Simulation summary

CCSD(T)//ωB97X-D3(BJ) gives the gas-phase dissociative ionization e⁻ + SiPhF2 → SiF2⁺ + Ph + 2 e⁻ (remark: not checked against measurements) a 0 K thermochemical limit for the reaction of 12.94 eV.

PBE0-D3(BJ) on r2SCAN+rVV10 geometries gives one Kr atom in amorphous Ga2O3 network (lowest-energy site in one cell, centered 0.7 Å from the nearest atom of the pristine glass, shortest contact Kr–O 2.74 Å) (remark: not checked against measurements; a learned potential made the glass; bonds of the glass change) a gas insertion energy E_ins (w.r.t. the free gas, negative for binding) of 1.65 eV.

PBE0-D3(BJ)/SMD//B3LYP-D4 gives the aqueous oxidation of the Si-Ge bond of SiH2(OH)-GeH3 (a cluster model of SiGe) by H2SO5 (3 further explicit waters, etchant at 1 mol/L, its parts already together, multistep oxidation) (remark: this method missed its lab check; the change with temperature is unreliable; a lower path may exist; ωB97M-V's barriers for Ge and SiGe are far above those from measured etch rates) a lg(k/s⁻¹) per bond from Eyring theory at 80 °C and c(preassociated etchant) = 1 mol/L of 0.0 and a lg(k/s⁻¹) per bond from Eyring theory at 130 °C and c(preassociated etchant) = 1 mol/L of 0.4.

HSE06 gives the (Cu_i + Mg_Hf) complex in monoclinic HfO2 (P2_1/c) (charge +2, spin 1/2, about C1 symmetry, nucleus: O with 3 Hf at 2.03 to 2.19 Å, 2.72 Å from the atom with the most spin) a principal component of A(¹⁷O) with the smallest absolute value of 0.04 MHz, an intermediate-magnitude principal value of the ¹⁷O hyperfine tensor of -0.35 MHz, a principal component of A(¹⁷O) with the largest absolute value of -26.6 MHz and a core-polarization contribution to the ¹⁷O isotropic hyperfine coupling constant of 7.37 MHz.

TASK on r2SCAN geometries predicts that Tl-doped 3C-SiC (F-43m, 7.6×10²⁰ cm⁻³, 1.56% of C sites substituted) (neutral dopants in a periodic supercell, undoped r2SCAN lattice parameters, without SOC) (remark: not checked against measurements) has a doping-induced conduction band edge shift ΔE_c for the lowest split level (majority spin) of -0.267 eV, a majority-spin spectral weight of the lowest CBM sublevel of 31 %, a majority-spin energy shift due to doping of the second-lowest-lying level of the split conduction band bottom of 0.102 eV and a spectral weight of the second-lowest level into which the conduction band edge splits, majority spin of 65 %.

HISS gives Pt_Zr in monoclinic ZrO2 (total magnetic moment 1 μB for q = -1 and 0 μB for q = -2, metastable configuration at q = -1) (remark: one charge is never the lowest (negative U); such values missed their lab check) an emission bandwidth at 0 K for electron capture by a center of charge -1 of 0.51 eV.

r2SCAN predicts that W-site Mo at the commensurate tetragonal WSi2(110)/TiN(111) heterointerface, Ti-terminated on the TiN side (area per solute 0.71 nm², supercell with 4:9 surface cells, rotation angle 0.2°, in-plane strains in TiN of 1.2% and 0.4%) (remark: this method missed its lab check; an idealized interface, with no sites tried inside the TiN; the conductor would break within itself first) has a ΔW_sep per solute atom (Rice-Wang), solute on the WSi2 fracture surface, negative for embrittlement of -0.10 eV and a solute-induced change in the work of separation per unit area, with the solute left on the WSi2 fracture surface of -0.02 J/m^2.

ωB97X-D3(BJ) predicts that the gas-phase ligand exchange TiH2I2 + SiH4 → TiH3I + SiH3I has an entropy of reaction at 298 K and 1 bar of 12.1 J/(mol K) and a ΔZPVE from reactants to products of -3.3 kJ/mol.